Calculated properties

Task: estimate the r2SCAN result for a free-standing (001) nanofilm (thickness 0.79 nm) of Mo2N [No. 141] (12 atomic layers) (remark: this method missed its lab check on elements' work functions).
Answer: work function Φ 3.66 eV

Task: estimate the scalar-relativistic r2SCAN result for the helium–boron neutral-atom pair in isolation (lowest electronic state found, positive if the B end is positive).
Answer: dipole moment μ at an interatomic distance of 2 Å -0.57 D, dipole moment μ at an interatomic distance of 2.2 Å -0.35 D, dipole moment μ at an interatomic distance of 2.4 Å -0.22 D and dipole moment μ at an interatomic distance of 2.6 Å -0.13 D

Q: What does transition-state theory on r2SCAN+rVV10 give for the reaction C2H5O* → C2H4O + H* at a full inhibitor layer of ethanol (bound by EtOH + OH* → C2H5O* + H2O; 3.4 per nm²) on amorphous WO3 with an OH density of 4.1 nm⁻², as a model of native W oxide (1.46 nm² cell) (remark: this method missed its lab check on layers' densities and losses; may be too low, as electrons probably enter the slab's coarsely sampled conduction band; one patch of a glass that a learned potential made; with estimated vibrations)?
A: The common logarithm of the preexponential factor (in s⁻¹) of the forward rate constant at 250 °C is 12.9 and the lg(k_forward/s⁻¹) at 250 °C is -7.2.

Task: estimate the ωB97M-V without VV10//ωB97X-D3(BJ) result for gaseous MoCl3(PMe3)2 (name: trichlorobis(trimethylphosphine)molybdenum) (remark: not checked against measurements).
Answer: orientationally averaged static electronic polarizability 31.3 Å3

Task: estimate the RPBE//rev-vdW-DF2 result for the reaction Sc(C2H5)Cp2* → Sc(C2H4)Cp2* + H* on Al/Sc-terminated Al3Sc(111) (remark: this method puts whole depositions too far uphill).
Answer: ΔrE for separately adsorbed species -0.53 eV

Task: estimate the r2SCAN + transition-state theory result for V_O defect in amorphous InGaZnO4 with a low density of 5.24 g/cm³ (168-atom sample no. 5) (remark: a learned potential made the glass; not checked against measurements; corrected for the glass's own relaxation).
Answer: diffusion activation energy of the defect (charge state +2, 100–400 °C) 2.03 eV and lg(D0 / cm² s⁻¹), charge state +2, Arrhenius fit over 100–400 °C 0.3

Task: estimate the PW6B95-D3(BJ)//ωB97X-D3(BJ) result for the gas-phase reaction HfCl4 + Si(NH2)(OSiH3)3 → Hf(NH2)Cl3 + SiCl(OSiH3)3 (second reactant: a molecular model of an amino group on oxide; surface modeled: silicon oxynitride) (remark: not checked against measurements; the pair has a much lower bound form, so the molecule may stay on the site instead).
Answer: ΔHr(T = 298 K) 47.8 kJ mol⁻¹

Q: What does r2SCAN+rVV10 give for Ruddlesden-Popper Sr3Ti2O7 with Sr-site Ca substitution (x = 1/2 per formula unit) (stress-free, space group P1, the ideal Ruddlesden-Popper cell's axes a ≤ b) (remark: not checked against measurements)?
A: The a-axis lattice constant is 3.885 angstrom, the b-axis length is 3.886 angstrom, the lattice constant c is 20.106 angstrom, the formula-unit volume is 151.74 Å3, the mean metal–anion–metal bridging angle between octahedra is 174.6 ° and the maximum lattice angle deviation from 90° is 0.2 °.

Q: What does r2SCAN ΔSCF on r2SCAN+rVV10 geometries give for a surface Ti atom (bonded to 8 Si, and to O of the adsorbate; level with the adsorbate-free surface's top heavy atom; one of 2 alike) beside intact adsorbed hexafluoroacetylacetone (enol) on pristine (001) facet of C54-type TiSi2 (coverage 0.64 per nm²) (remark: its lab check passed, but had no case like this; the thin slab distorts; the surface is metastable, as it has a lower form; its calibration, in a metal, may not carry over)?
A: The Ti 2p3/2 core-level binding energy relative to EF (calibrated against one experimental peak) is 453.99 eV.

Q: What does r2SCAN-D4//ωB97X-D3(BJ) give for the gas-phase bond fission of NH2Br yielding NH2 + Br (remark: not checked against measurements)?
A: The BDE(0 K) is 2.06 eV.

Task: estimate the HSE06 result for the H interstitial in cubic diamond (C) (net spin 1 μB at charge 0 and 0 μB at charge -1).
Answer: ΔQ (0/-1) 0.26 amu^½ Å and largest single-atom relaxation between charge states 0 and -1 0.03 angstrom

Task: estimate the PBEsol result for Ni vacancy in NiSi2 [Fm-3m] (remark: the same calculation in r2SCAN missed its lab check on diffusion in compounds; which defect holds an off-stoichiometry is unsure).
Answer: effective E_f of the defect in stoichiometric material at 300 °C 0.86 eV

Task: estimate the PBEsol result for the C interstitial in NiSi [No. 62] (remark: not checked against measurements).
Answer: E_f − E_f,min for C sites, Ni-rich limit bounded by zero native defect formation energy 0.92 eV, E_f − E_f,min for C sites, Si-rich limit bounded by zero native defect formation energy 1.60 eV and relative formation energy of C (most stable site = 0) at chemical potentials midway between the two limits 0.57 eV

Q: What does r2SCAN with HSE06 band edges give for a substitutional W impurity at the Al site in alpha-AlF3 (remark: spin-orbit coupling matters here, and is left out; less sure for a partly filled d or f shell; an unsure finite-size correction; the carriers may be the host's own; a charge may not be stable; the host's gap may be too narrow)?
A: The (+3/+2) thermodynamic transition level above the valence band edge is 1.56 eV and the (+3/+2) thermodynamic transition level below the conduction band edge is 8.95 eV.

Q: What does PBEsol give for H in place of O in the a-Al2O3 stack between TiN(001) electrodes (1.9 Å from the electrode's outer plane at interface 1, at a site bonded to 3 Al + 1 Ti, 8.6×10¹³ per cm²) (remark: one site in one model; includes another atom's leaving its site)?
A: The number of electrons transferred from the defect to the electrode (Bader) is 0.74 and the Q_Bader(H) is -0.77 e.

Task: estimate the r2SCAN-D4//ωB97X-D3(BJ) result for the gas-phase dissociative electron attachment e⁻ + HfCl2(OEt) → HfCl2⁻ + OEt (remark: not checked against measurements; a structure keeps a stray imaginary mode).
Answer: thermochemical reaction threshold ΔE(0 K) 4.07 eV